Calculated properties

- orthorhombic Al6Cu6Ti (space group Immm): DFT (r2SCAN) resistivity times mean free path along worst axis 27.1 ×10⁻¹⁶ Ω m²
- cubic SnGaRhRu (space group F-43m): DFT (r2SCAN) mean Bader charge (Ru) -0.61 e, mean Bader charge (Rh) -0.69 e, mean Bader charge (Ga) 0.55 e, mean Bader charge (Sn) 0.75 e